| crystal | system | theory | remark | result |
|---|---|---|---|---|
| H_i point defect near the interface of a-HfO2 on a-InGa3Zn2O8 | 0.6 Å from interface 2 in a-InGa3Zn2O8, bonded to 1 O for q = +1 and to 1 Ga + 1 Hf for q = -1 | HSE06 | one site in one model; one charge is only metastable; the glass itself may hold the carrier; this method missed its lab check | ε(+1/-1) − E_VBM, a-InGa3Zn2O8 3.34 eV; energy from the +1/-1 transition level up to the amorphous InGa3Zn2O8 CBM -0.48 eV; ε(+1/-1) − E_VBM, a-HfO2 3.26 eV; energy from the +1/-1 transition level up to the amorphous HfO2 CBM 2.30 eV |
| W on Ga's site near the interface of amorphous Al2O3 on amorphous InGa3Zn2O8 | 0.6 Å into the amorphous InGa3Zn2O8 from interface 1 | TASK | one site in one model; the glass itself may hold the carrier; includes a wider rearrangement of the stack; the same calculation in HSE06 missed its lab check | ε(+3/+1) − E_VBM, a-InGa3Zn2O8 2.63 eV |